DFT results

Formula, Space group, Case, Functional, Remark, Result
bare Ru(0001), -, "reaction Hf(NEtMe)4 → Hf(NEtMe)3* + NEtMe* (Hf(NEtMe)4 = tetrakis(ethylmethylamido)hafnium), 1.01 nm² cell", r²SCAN+rVV10, this method missed its lab check on barriers; crowded by its periodic images, activation energy from the adsorbed state 0.78 eV; transition-state energy relative to the separated reactants -3.09 eV
wurtzite AlN, "P6_3mc, hexagonal", "Si_N center, spin magnetic moments of 0 and 1 μB in charge states +5 and +4, respectively, metastable in charge state +4", DD-r²SCAN, the same atoms are lower as another defect; it has rearranged away from the named sites; one charge is never the lowest (negative U); an unsure charge correction, offset ΔQ of the potential energy curve minima for charge states +5 and +4 7.21 amu^½ Å; maximum displacement of any atom between the q = +5 and q = +4 geometries 0.95 Å
bare Rh(111) slab, -, "surface Rh atom (bonded to 9 Rh, and to F of the adsorbate; level with the adsorbate-free surface's top heavy atom; one of 2 alike) beside intact adsorbed TaF5, surface coverage 1.01 nm⁻²", RPBE ΔSCF on r²SCAN+rVV10 geometries, "its lab check passed, but had no case like this", "Rh 3d5/2 BE (vs. E_F, one-point calibration to experiment) 306.95 eV; E_B(Rh 3d5/2) − E_B(substrate Rh 3d5/2) -0.27 eV"
Mo, "Im-3m, cubic", "crystal surface cut parallel to the (7 7 -2) plane, stepped surface with (110) terraces, unreconstructed", PBEsol, not checked against measurements, work function φ 4.38 eV
the gas-phase dissociative electron attachment e⁻ + GeH(OMe)3 → Ge(OMe)3⁻ + H, -, -, r²SCAN-D4//ωB97X-D3(BJ), not checked against measurements, reaction threshold energy from thermochemistry at 0 K 0.86 eV
an O vacancy near the interface of amorphous HfO2 on amorphous In2O3, -, "0.7 Å into the amorphous HfO2 from interface 2, at a site bonded to 2 Hf + 2 In", r2SCAN, one site in one model; shallow levels aren't counted; a nearby site is lower; a lower state of another sort isn't counted; a lower structure may be missing, stable charge state across the a-In2O3 band gap 2 e
the gas-phase protolysis Al(CH3)2Cl + HCOOH → Al(HCOO)(CH3)2 + HCl, -, -, ωB97M-V//ωB97X-D3(BJ), -, ΔH_rxn at 298 K -39.9 kJ mol⁻¹; ΔG of reaction at 100 °C and 1 bar -24.7 kJ mol⁻¹; ΔG of reaction at 200 °C and 1 bar -21.1 kJ mol⁻¹; ΔG of reaction at 300 °C and 1 bar -17.7 kJ mol⁻¹; ΔG of reaction at 400 °C and 1 bar -14.5 kJ mol⁻¹
one F atom on free-standing monolayer 1H-MoS2 with O in place of one S of the upper face, -, transition-state structure for through-plane transport, r²SCAN+rVV10, -, theoretical Γ-point energy gap E_g in a supercell with 81 sheet atoms 0.46 eV
F on O's site in amorphous In-Zn oxide (In:Zn = 2:1), -, "at an O site originally bonded to Zn at 2.07 Å, Zn at 2.10 Å, In at 2.17 Å, In at 2.32 Å", HISS, a learned potential made the glass; not checked against measurements; one site in one model, "reaction energy for filling the oxygen vacancy with ½F2 (charge state +2 → +1, Fermi level at the CBM, negative if favorable) -4.52 eV"
reaction Rh(acac)(CO)2* + H* → Rh(CO)2* + Hacac* on Si-terminated MnP-type RhSi(011) (axes b < a < c), -, "Hacac: acetylacetone (enol), acac: acetylacetonate", RPBE//rev-vdW-DF2, this method puts whole depositions too far uphill, "energy change of the surface reaction, each species adsorbed on its own -0.50 eV"
gaseous AlMe2(NSi2H6), -, name: (disilylamido)dimethylaluminium, binary-encounter-Bethe (BEB) theory on Hartree-Fock orbitals with an ωB97M-V threshold, not checked against measurements, maximum of the total ionization cross section σ_ion(E) for electron collisions 18.6 Å²; electron energy E_max at peak ionization cross section 68 eV
aniline/Cu(111) adsorption system with a clean substrate surface, -, "molecular adsorption, coverage 1.14 nm⁻²", rev-vdW-DF2, -, shortest N_ads–Cu_surf bond distance 2.22 Å
gas-phase negative ion formation via e⁻ + SiHClI2 → SiHClI + I⁻, -, -, r²SCAN-D4//ωB97X-D3(BJ), not checked against measurements, reaction threshold energy from thermochemistry at 0 K -0.07 eV
baddeleyite (ZrO2), -, "C_O center, charge -1, spin 1/2, on the O site with 4 Zr at a mean 2.21 Å, about C1 symmetry, nucleus: Zr with 6 O at 2.05 to 2.31 Å and 1 C at 2.28 Å, 2.28 Å from the atom with the most spin", r²SCAN on HSE06 geometries, this charge is never the stable one; the isotropic part is numerically unsure by about 3 MHz; the isotropic part lacks core polarization; in a test radical the isotropic part was over 25% off the all-electron value, isotropic component of the ⁹¹Zr hyperfine tensor -79.7 MHz
F on S's site in free-standing monolayer 1T-ZrS2, -, -, rev-vdW-DF2, -, equilibrium charge state at midgap 1 e
"unsaturated bond on a Si atom bonded to three C atoms, close to the interface of Al2O3 on 4H-SiC(0001)", -, "0.9 Å into the 4H-SiC from interface 1, the Si face, (0001), of 4H-SiC against Al2O3, total charge 0, reaction: Si• + H2 → Si-H + H", r²SCAN+rVV10, one path at one site in one model; the H2 is bound to the site; the same calculation in HSE06 missed its lab check, initial-state energy relative to the isolated neutral dangling bond and gas-phase H2 0.76 eV; total-energy change from separated reactants to separated products 0.87 eV
"bare NiSi (010) substrate (Pnma axes, b < a, c)", -, "surface Si atom (bonded to 4 Ni and Si, and to W of the adsorbate; 0.1 Å above the adsorbate-free surface's top heavy atom) beside reacted WCl6 (split into Cl4W (on Ni and Si) and 2 × Cl (on Si)), surface coverage 0.89 nm⁻²", RPBE ΔSCF on r²SCAN+rVV10 geometries, "its lab check passed, but had no case like this; the thin slab distorts; the surface is metastable, as it has a lower form; other products may be lower", "Si 2p3/2 BE (vs. E_F, one-point calibration to experiment) 99.17 eV; E_B(Si 2p3/2) − E_B(substrate Si 2p3/2) -0.51 eV"
gas-phase reaction MoOF4 + SiH3OH → MoO(OSiH3)F3 + HF, -, "second reactant: a molecular model of a lone silanol, in its smallest model; surface modeled: silica", PW6B95-D3(BJ)//ωB97X-D3(BJ), not checked against measurements, H(TS) − H(separated reactants) at 298 K on the singlet (S = 0) surface 15.3 kJ mol⁻¹
amorphous In-Ga-Zn oxide (In:Ga:Zn = 3:1:2), -, "O atom (neighbours Ga at 1.85 Å (which has 3 O), Zn at 1.99 Å (4 O), In at 2.22 Å (6 O); 2.9 Å from the defect) at an O vacancy holding one H (charge 0; as H on metal; the missing O was bonded to 3 In and 1 Ga; nearest metals Zn at 1.7 Å, Ga at 1.8 Å, In at 2.5 Å, Zn at 2.9 Å and Zn at 3.5 Å)", LAK on r²SCAN geometries, a learned potential made the glass; this form is never the stable one in HSE06, atomic s spin population ρ_s in the PAW sphere 0.006 electrons; on-site p spin magnetisation within the PAW radius 0.055 electrons
the gas-phase reaction Hf(N(CH3)2)3Cp + Si(NH2)4 → Hf(NHSi(NH2)3)(N(CH3)2)2Cp + HN(CH3)2, -, second reactant: a molecular model of an amino group; surface modeled: silicon nitride, transition-state theory with Eckart tunneling on PW6B95-D3(BJ)//ωB97X-D3(BJ), "not checked against measurements; another of the model's groups binds in the highest saddle, which may lie too low; overstated, as the saddle lies below the reactants", log₁₀ of the rate coefficient in cm³ molecule⁻¹ s⁻¹ at 100 °C in the high-pressure limit -17.2; log₁₀ of the rate coefficient in cm³ molecule⁻¹ s⁻¹ at 200 °C in the high-pressure limit -17.2; log₁₀ of the rate coefficient in cm³ molecule⁻¹ s⁻¹ at 300 °C in the high-pressure limit -17.1; log₁₀ of the rate coefficient in cm³ molecule⁻¹ s⁻¹ at 400 °C in the high-pressure limit -17.1
non-crystalline In–Ga–Zn oxide with [In]:[Ga]:[Zn] = 1:1:4, -, "Zn atom (with a share of the trapped electrons; neighbours O at 1.99, 1.99 and 2.17 Å; nearest metal Ga at 2.51 Å; 1.54 Å from the defect) at an O vacancy (charge 0; the missing O was bonded to 1 Ga and 2 Zn; nearest metals Zn at 1.5 Å, Ga at 1.6 Å, Zn at 1.8 Å, Zn at 3.4 Å and In at 3.6 Å)", r2SCAN, not checked against measurements; a learned potential made the glass; with the core hole its sign may differ, initial-state Zn 1s binding energy relative to the average for zinc in the defect-free film 0.86 eV; initial-state ΔBE(Zn 1s) vs. the same atom without the defect 1.16 eV
one N atom replacing one O atom in amorphous Ga-Zn oxide (Ga:Zn atomic ratio 5:1), -, "at an O site with original Ga–O bond lengths of 1.87, 1.93 and 1.95 Å, E_F at the CBM, referenced to ½N2 and ½O2", HSE06, "a learned potential made the glass; not checked against measurements, and a related check on crystals missed; a single hole may be bound too weakly; one site in one model", energy of formation for charge state 0 4.70 eV
Sn on B's site beside Cl on N's site in free-standing monolayer h-BN, -, -, HSE06, "such sites, shapes and spins missed their lab check", "Bader partial charge on the Sn atom, cell charge -1 0.90 e; Cl–B bond length to the nearest neighbor (q = -1) 1.84 Å; Bader partial charge on the Cl atom, cell charge -1 -0.76 e"
W solute at the Ru(0001)∥BLG coincidence-lattice interface, -, "interfacial area of 0.82 nm² per solute, 13:16 surface-cell matching, rotated 13.9°, strains of -1% and -1% applied to the graphene", rev-vdW-DF2, "the same calculation in r2SCAN missed its lab check; an idealized interface, with no sites tried inside the graphene", "Rice-Wang change in cleavage work per impurity atom (negative when embrittling), impurity left on the Ru side of the cleaved interface 0.04 eV"